DFT results

- CdHgO₂ (R-3m), (11-20) surface plane, slab thickness = 3.5 Å: r2SCAN γ_surf 0.46 J/m^2
- ScZr₄Ru₅ (P4/mmm), (110) surface plane, slab thickness = 6.8 Å: PBEsol γ_surf 2.44 J/m^2
- PuSi (Pnma), (001) surface plane, slab thickness = 11.2 Å: HSE06 (remark: doubtful: it includes the strain energy of another functional's geometry) γ_surf 1.36 J/m^2
- Rh₄Pt₅ (I4/mmm), (110) surface plane, slab thickness = 11.6 Å: PBEsol γ_surf 2.39 J/m^2
- CoPt2Ni (I4/mmm), (100) surface, 9.4 Å film: LDA (remark: doubtful: it includes the strain energy of another functional's geometry) γ_surf 2.71 J/m^2
- TbPtP (P-6m2), (11-20) surface plane, slab thickness = 4.1 Å: PBEsol+SOC γ_surf 1.59 J/m^2
- LiTl (Pm-3m), (110) surface plane, slab thickness = 7.2 Å: MACE-MPA-0 (machine-learned potential) γ_surf 0.45 J/m^2
- IrRh₂In₃ (Cmmm), (010) surface plane, slab thickness = 19.7 Å: HSE12s (remark: doubtful: it includes the strain energy of another functional's geometry) γ_surf 1.48 J/m^2
- BaCoF₆ (R-3m), (11-20) surface plane, slab thickness = 7.3 Å: r²SCAN+rVV10 γ_surf 0.35 J/m^2
- Ta₈Pd (I4/mmm), (100) surface plane, slab thickness = 14.4 Å: EAM (force field) γ_surf 2.54 J/m^2
- Sr₂MgZn (R3m), (11-20) surface plane, slab thickness = 7.1 Å: HSE06 (remark: doubtful: it includes the strain energy of another functional's geometry) γ_surf 0.49 J/m^2
- Hf₂Zr₂CN (Cmmm), (100) surface plane, slab thickness = 7.5 Å: PET-OMat-S (machine-learned potential) γ_surf 1.72 J/m^2